Within r²SCAN+U, pyrochlore Lu2V2O7 is found to have a net spin moment of 0.18 Bohr magnetons per atom. Experimentally, it has a saturation moment per atom of 0.169 μB (pyrochlore, 4.2 K).
lithium silver manganese oxide (LiAg3Mn2O6) in C2/m was studied in r²SCAN+U, where its net spin moment equals 0.00 Bohr magnetons per atom.
Pt6InSn in Fm-3m was studied in r2SCAN meta-GGA, where its net spin moment equals 0.00 Bohr magnetons per atom.
Within r2SCAN meta-GGA, RuS in F-43m is found to have a net spin moment of 0.00 Bohr magnetons per atom.
thallium mercury tantalum telluride (Tl16Hg7TaTe16) in P1 was studied in r²SCAN+rVV10, where its net spin moment equals 0.00 Bohr magnetons per atom.
Within r2SCAN meta-GGA, intermetallic Sr4AuZn3 in Pmm2 is found to have a net spin moment of 0.00 Bohr magnetons per atom.
brownmillerite Sr2In2O5 in Ima2 was studied in r2SCAN meta-GGA, where its net spin moment equals 0.00 Bohr magnetons per atom.
strontium indium nitride (Sr7In3N2) in Cmmm was studied in r2SCAN meta-GGA, where its net spin moment equals 0.00 Bohr magnetons per atom.
Within r²SCAN+rVV10, sodium promethium selenide (NaPm3Se4) in Pm-3m (remark: 4f moments left out) is found to have a net spin moment of 0.00 Bohr magnetons per atom.
Within HSE06+D3, RbSbB2O6 in Pmn21 is found to have a net spin moment of 0.00 Bohr magnetons per atom.
LaMgI5 in Cmcm was studied in r²SCAN+rVV10, where its net spin moment equals 0.00 Bohr magnetons per atom.
neodymium molybdenum oxide (Nd2Mo4O15) in P-1 was studied in HSE06 hybrid DFT (remark: 4f moments left out), where its net spin moment equals 0.00 Bohr magnetons per atom.
intermetallic Ca2RhZn in P21/m was studied in r2SCAN meta-GGA, where its net spin moment equals 0.00 Bohr magnetons per atom.
yttrium indium nitride (YIn3N4) in Cm was studied in r²SCAN+rVV10, where its net spin moment equals 0.00 Bohr magnetons per atom.
Within r2SCAN meta-GGA, intermetallic Ti35W in P-6m2 is found to have a net spin moment of 0.00 Bohr magnetons per atom.
ordered MgSe0.2S0.8 in I4/mmm was studied in r²SCANh, where its net spin moment equals 0.00 Bohr magnetons per atom.
Within r2SCAN meta-GGA, Al1 F1 O3 Sr2 in P4/nmm is found to have a net spin moment of 0.00 Bohr magnetons per atom.
Cu2 Hg1 S1 Se3 Si1 in Cm was studied in HSE06 hybrid DFT, where its net spin moment equals 0.00 Bohr magnetons per atom.
Within r2SCAN meta-GGA, technetium germanide (Tc2Ge) in I4/mmm is found to have a net spin moment of 0.00 Bohr magnetons per atom.
lead bismuth telluride (Pb4Bi2Te7) in R-3m was studied in r²SCAN+rVV10, where its net spin moment equals 0.00 Bohr magnetons per atom.
cobalt palladium selenide (CoPd15Se32) in P-1 was studied in r2SCAN meta-GGA (remark: the magnetic order is undecided), where its net spin moment equals 0.02 Bohr magnetons per atom.
Within r2SCAN meta-GGA, Ge1 O5 Sr1 Ti1 in P21/c is found to have a net spin moment of 0.00 Bohr magnetons per atom.
Within r²SCAN+rVV10, Bi3 S2 Se2 in C2/m is found to have a net spin moment of 0.00 Bohr magnetons per atom.
cerium palladium germanide (CePd2Ge2) in I4/mmm was studied in r2SCAN meta-GGA, where its net spin moment equals 0.00 Bohr magnetons per atom.